Computed values

SnSi2O6 in C222, +3% strain along [010], no Poisson relaxation | rigid-ion Morse (force field) | total energy per atom referenced to zero strain 6.546 meV/atom | uniaxial stress σ (positive in tension) 4.210 GPa
ZrNb2 in Fd-3m | DFT-r2SCAN | mass per unit volume 7.621 g/cm^3 | mean nearest-neighbor separation 2.933 Å | lattice parameter along the a axis 7.846 Å | average nearest-neighbor distance at the 6-coordinate Nb site 2.774 Å
Ti2Nb3N5 in R-3m, +1% biaxial strain in (11-20), no Poisson relaxation | DFT-PBE | near-Fermi-level density of states (DOS, window half-width ≈ 0.2 eV) 0.472 states/eV per atom | total energy per atom referenced to zero strain 4.361 meV/atom | mean in-plane stress σ_∥ (positive = tensile) 6.547 GPa
MgCdZn4O6 in P3m1, ε_[1-100] = +1.5%, uniaxial | DFT (LDA) (remark: doubtful: the gap is so narrow that the bands may be inverted) | hole conductivity effective mass (directional harmonic mean) 0.482 m_e
In5P4As in Imm2 | PET-MAD-S 1.6 (machine-learned potential) | ΔH_f -0.37 eV per atom
InGa3O6 in Cm, +2.4% biaxial strain in the (100) plane | DFT-PBE | distance from oxygen to the furthest atom in its first coordination sphere 2.182 Å | lattice strain Δd/d_0 of the (100) planes -3.938 %
InAlAsSb in P3m1 | revPBE | average volume per atom 30.5 Å³/atom
W3MoS4Se4 in Pm, +1.5% uniaxial strain along [010] | GFN1-xTB (tight binding) | hole conductivity effective mass (directional harmonic mean) 0.733 m_e | total energy per atom referenced to zero strain 2.067 meV/atom | uniaxial stress σ (positive in tension) 2.425 GPa
Mn2NiHgAl4 in Pmmm | DFT-r2SCAN | calculated electronic band gap 0.00 eV
Pb2ZrTiO6 in Amm2, -2.25% biaxial strain in (001), no Poisson relaxation | DFT-PBE (remark: doubtful) | hole conductivity effective mass (directional harmonic mean) 0.546 m_e
HfSiN2 in P-6m2 | PET-OMat-S (machine-learned potential) | ΔH_f -0.42 eV per atom
TiReSe3Te in P3m1, at 6 GPa | vdW-DF | near-Fermi-level density of states (DOS, window half-width ≈ 0.2 eV) 0.720 states/eV per atom
Ga6N5P in P3m1 | DFT-PBEsol | near-Fermi-level density of states (DOS, window half-width ≈ 0.4 eV) 0.059 states/eV per atom
KNiF3 in P4/mmm, under 1.5 GPa pressure | DFT-PBEsol | highest spin magnetic moment among all atomic sites 1.640 Bohr magnetons; vs experiment: KNiF3 (cubic, Pm-3m) at ambient pressure: ordered moment = 2.2 μB (for Ni, 4.2 K)
Ag2AlInTe4 in I-4 | DFT-r2SCAN | hole conductivity effective mass (directional harmonic mean) 0.268 m_e
Ga2AlP3 in P3m1, +2% biaxial strain in (0001), no Poisson relaxation | DFT-r2SCAN | total energy per atom referenced to zero strain 10.91 meV/atom | mean in-plane stress σ_∥ (positive = tensile) 4.152 GPa